Compound; System; Method; Remark; Thermochemical onset at 0 K [eV]
dissociation of an isolated CoH2 molecule into CoH and H⁻ upon capture of a free electron; -; ωB97M-V//ωB97X-D3(BJ); not checked against measurements; 1.59
gas-phase electron-impact dissociative ionization TaF3(OH) + e⁻ → F⁺ + TaF2(OH) + 2e⁻; -; r²SCAN-D4//ωB97X-D3(BJ); not checked against measurements; 23.56
the gas-phase dissociative electron attachment e⁻ + InMe3(py) → InMe2(py)⁻ (as loosely held pieces) + CH3; py: pyridine; r²SCAN-D4//ωB97X-D3(BJ); not checked against measurements; 1.68
gas-phase electron-impact dissociative ionization InHBr2 + e⁻ → Br⁺ + InHBr + 2e⁻; -; r²SCAN-D4//ωB97X-D3(BJ); not checked against measurements; 15.18
O⁻ + La channel in DEA to gaseous LaO; -; B2GP-PLYP-D3(BJ)//ωB97X-D3(BJ); "not checked against measurements; includes a large, rough spin-orbit shift; spin-contaminated; an atom's spin-orbit lowering may be too small"; 6.47
gas-phase ion-pair formation e⁻ + MoCpMe(CO) → MoMe(CO)⁺ + Cp⁻ + e⁻; -; B2GP-PLYP-D3(BJ)//ωB97X-D3(BJ); "not checked against measurements; a ground state's spin is unsure"; 9.19
OH⁻ formation from SeO(OH)2 by gas-phase DEA with loss of neutral SeO(OH); -; CCSD(T)//ωB97X-D3(BJ); not checked against measurements; 1.15
reaction InH(g) + e⁻ → In⁺(g) + H⁻(g) + e⁻; -; PBE0-D3(BJ)//ωB97X-D3(BJ); not checked against measurements; 7.60
electron-induced ionization and fragmentation of an isolated Ir(O2CH) molecule into atomic iridium and a rearranged O2CH⁺ ion (2 outgoing electrons); -; r²SCAN-D4//ωB97X-D3(BJ); "not checked against measurements; a ground state's spin is unsure"; 10.87
electron-impact ion-pair formation from gas-phase HfHF giving HfH⁺ and F⁻; -; r²SCAN-D4//ωB97X-D3(BJ); not checked against measurements; 10.40
gas-phase dissociative ionization e⁻ + IrMe(CO)4 → Ir(CO)4⁺ + CH3 + 2 e⁻; -; r²SCAN-D4//ωB97X-D3(BJ); not checked against measurements; 9.28
ionizing collision of an electron with a free FeBr molecule yielding Fe + Br⁺ + 2e; -; PBE0-D3(BJ)//ωB97X-D3(BJ); "not checked against measurements; includes a large, rough spin-orbit shift; a ground state's spin is unsure"; 14.86
gas-phase dissociative ionization e⁻ + GeF4(NHMe2) → GeF4 + HNMe2⁺ + 2 e⁻; -; r²SCAN-D4//ωB97X-D3(BJ); not checked against measurements; 8.99
the gas-phase ion-pair formation e⁻ + SbCl2(NMe2) → SbCl2⁻ + NMe2⁺ + e⁻; -; B2GP-PLYP-D3(BJ)//ωB97X-D3(BJ); "not checked against measurements; a ground state's spin is unsure; the ion is taken intact, though it has a lower isomer"; 9.43
W(CO)2⁻ formation through loss of neutral N2 in DEA to gaseous W(CO)2(N2); -; PBE0-D3(BJ)//ωB97X-D3(BJ); not checked against measurements; -0.09
dissociation of an isolated AsH2Br molecule into AsH2 and Br⁻ upon capture of a free electron; -; B2GP-PLYP-D3(BJ)//ωB97X-D3(BJ); not checked against measurements; -0.67
the gas-phase dissociative electron attachment e⁻ + SiMe3(iBu) → SiMe2(iBu) + CH3⁻; -; B2GP-PLYP-D3(BJ)//ωB97X-D3(BJ); not checked against measurements; 3.86
gas-phase electron–HfH2Cl collision process yielding the HfHCl⁺ fragment ion, a neutral H atom and 2 free electrons; -; PBE0-D3(BJ)//ωB97X-D3(BJ); not checked against measurements; 10.23
the gas-phase dissociative electron attachment e⁻ + IrO2Cl2 → IrO2Cl + Cl⁻; -; CCSD(T)//ωB97X-D3(BJ); "not checked against measurements; some of this molecule's thresholds have a large triples correction"; -2.41
gas-phase dissociative ionization e⁻ + GeMe3(Me-amd) → GeMe2(Me-amd) + CH3⁺ + 2 e⁻; Me-amd: N,N'-dimethylacetamidinato; ωB97M-V//ωB97X-D3(BJ); not checked against measurements; 13.15
gas-phase ion-pair formation e⁻ + Cu(acac)(OH2) → Cu(acac)⁻ + H2O⁺ + e⁻; acac: acetylacetonato; r²SCAN-D4//ωB97X-D3(BJ); not checked against measurements; 12.63
the gas-phase dissociative ionization e⁻ + Zr(NMe2)(OH)2 → Zr(OH)2 + NMe2⁺ + 2 e⁻; -; B2GP-PLYP-D3(BJ)//ωB97X-D3(BJ); "not checked against measurements; a ground state's spin is unsure; the ion is taken intact, though it has a lower isomer"; 12.95
dissociative ionization of gaseous Mg(NH2)2 to Mg(NH2)⁺ + NH2 + 2e⁻ by electron impact; -; r²SCAN-D4//ωB97X-D3(BJ); not checked against measurements; 10.53
gas-phase dissociative ionization e⁻ + Mo(NtBu)2(OH)2 → Mo(NtBu)(OH)2⁺ + NtBu + 2 e⁻; -; r²SCAN-D4//ωB97X-D3(BJ); not checked against measurements; 11.18
the gas-phase ion-pair formation e⁻ + PGMEA → CH3OCH2CHCH3⁺ (rearranged) + OAc⁻ + e⁻; parent molecule: 1-methoxy-2-propyl acetate; ωB97M-V//ωB97X-D3(BJ); not checked against measurements; 6.54
ZrCl3⁻ formation through loss of neutral CF3 in DEA to gaseous Zr(CF3)Cl3; -; ωB97M-V//ωB97X-D3(BJ); "not checked against measurements; a ground state's spin is unsure"; 1.41
gas-phase ion-pair formation e⁻ + TiCp2Me2 → TiCp2Me⁺ + CH3⁻ + e⁻; -; B2GP-PLYP-D3(BJ)//ωB97X-D3(BJ); not checked against measurements; 7.97
gas-phase dissociative electron attachment e⁻ + P(NMe2) → P⁻ + NMe2; -; PBE0-D3(BJ)//ωB97X-D3(BJ); not checked against measurements; 2.04
dissociation of an isolated GeHCl2 molecule into GeCl2 and H⁻ upon capture of a free electron; -; PBE0-D3(BJ)//ωB97X-D3(BJ); not checked against measurements; 0.71
gas-phase electron-impact dissociative ionization FeOF2 + e⁻ → F⁺ + FeOF + 2e⁻; -; B2GP-PLYP-D3(BJ)//ωB97X-D3(BJ); "not checked against measurements; the double hybrid and the other functionals disagree; spin-contaminated; an electronic state is unsure; a ground state's spin is unsure"; 19.51
gas-phase dissociative ionization e⁻ + SnH(OMe)3 → SnH(OMe)2⁺ + OCH3 + 2 e⁻; -; ωB97M-V//ωB97X-D3(BJ); not checked against measurements; 10.57
the gas-phase dissociative ionization e⁻ + ZrF3(OH) → ZrF3 + OH⁺ + 2 e⁻; -; r²SCAN-D4//ωB97X-D3(BJ); not checked against measurements; 18.41